First-principles data

Pt$_2$CoRh(10$\bar{1}$0) surface [R$\bar{3}$m] (7.8 Å film) was studied in r²SCAN, where its magnetic moment per atom equals 0.97 Bohr magnetons per atom.